Simulation summary

## bare Cu(111), reaction Ru(dmbd)(CO)3 → Ru(dmbd)(CO)2* + CO* (Ru(dmbd)(CO)3 = tricarbonyl(2,3-dimethylbutadiene)ruthenium) at a full inhibitor layer of acetic acid (bound by AcOH → C2H3O2* + ½ H2; 6.7 per nm²), less one molecule per cell,, 1.48 nm² cell
r²SCAN+rVV10 results
remark: not checked against measurements; a product has no bond to the surface, and might desorb; a surface atom is drawn up, over an unknown barrier
reaction energy (from the separated reactants to the adsorbed products): 0.53 eV